- Si: the Si(001) surface with 1 B, 1 Cl and 2 Si added, structure 4af86b: PBEsol net change in energy since the start -0.63 eV